First-principles data

With rev-vdW-DF2, we obtain for LaYRu2Si2 (space group P4mm, #99) a density of states within about 0.2 eV of the Fermi energy of 0.732 states/eV per atom. With GGA-PBEsol, we obtain for Lu3AgO6 (space group P-1, #2) a Debye temperature from elastic constants of 388.6 K. Calculations on Zn2PBr (space group P-4m2, #115) with r²SCAN (remark: doubtful) yield a reciprocal of the direction-averaged inverse hole effective mass of 0.494 mₑ. With r²SCAN+rVV10, we obtain for Ta4Ni7Ir (space group C2/m) a volume of 13.0 Å^3/atom. With r²SCAN, we obtain for LuIn3O4F4 (space group P1) a mean separation ⟨d⟩ between lutetium and its 7 closest neighbors of 2.239 Å. In experiments on Ti2GaN (P63/mmc), the bulk modulus is 189 GPa (anvil cell compression). With GGA-PBEsol, we obtain for Ti2GaN (space group R-3m, #166) a bulk modulus B0 of 167 GPa. With GGA-PBEsol, we obtain for ZrNi5 (space group Cmmm, #65) (+1.6% uniaxial strain parallel to [010]) a softest optical mode frequency at q = 0 (negative if unstable) of 139.2 1/cm. As measured, YAlO3 (orthorhombic, Pnma) has a static permittivity of 16 (at 1 MHz). Calculations on yttrium orthoaluminate (space group Pmc21, #26) with GGA-PBEsol yield a static εr of 14.0. Calculations on LaLuCu2O4 (space group P-3m1, #164) with mBEEF yield a volume of 16.4 Å^3/atom. Calculations on BaNiPF (space group P4/nmm, #129) ((001) biaxial strain, ε = -1.6%) with r²SCAN yield a density of states within about 0.2 eV of the Fermi energy of 0.389 states/eV per atom, a strain energy Es of 2.920 meV/atom and a mean in-plane stress σ∥ (positive = tensile) of -1.803 GPa. With HSE, we obtain for CoHgC4N4Se3S (space group P1, #1) a computed energy gap of 3.17 eV. Calculations on RbMg4Sb3 (space group P4/mmm, #123) (4 GPa) with r²SCAN yield a softest optical mode frequency at q = 0 (negative if unstable) of 65.90 1/cm. Calculations on Sc3AsS2 (space group P-3m1) with r²SCAN+SOC yield a computed energy gap of 0.00 eV. With LDA, we obtain for RbK2TeH (space group P4/mmm, #123) a computed energy gap of 2.52 eV. With SCAN+rVV10, we obtain for cubic NO2 (space group Im-3) a computed energy gap of 3.02 eV. Calculations on TiGeO4 (space group P21212) with rigid-ion Morse (force field) yield a volume of 9.9 Å^3/atom. Calculations on MgBeCu2F8 (space group P-1) with MS2 (remark: doubtful: it includes the strain energy of another functional's geometry) yield a formation enthalpy of -2.41 eV/atom. Calculations on AgCu5 (space group P4/mmm) (at 20 GPa) with r²SCAN yield a computed energy gap of 0.00 eV. With GGA-PBEsol, we obtain for BaZn2O3 (space group Immm, #71) a formation enthalpy of -1.87 eV/atom. With HSE, we obtain for ScIr2Ga2 (space group I4/mmm, #139) a formation enthalpy of -0.69 eV/atom. With PET-OMat-S (machine-learned potential), we obtain for SrSc2HfO6 (space group P-3m1) (remark: without LO-TO splitting) a highest-frequency Γ mode without LO–TO splitting of 803 1/cm. Calculations on Hf3TiRh2 (space group P4mm, #99) with LAK yield a computed energy gap of 0.00 eV. With r²SCAN, we obtain for CdAs2PbO6 (space group R3, #146) (remark: without LO-TO splitting) a highest-frequency Γ mode without LO–TO splitting of 767 1/cm. With GGA-PBEsol, we obtain for In2AlGaS4 (space group Cm, #8) ((010) biaxial strain, ε = +0.5%) a strain energy Es of 0.288 meV/atom and a mean in-plane stress σ∥ (positive = tensile) of 0.395 GPa.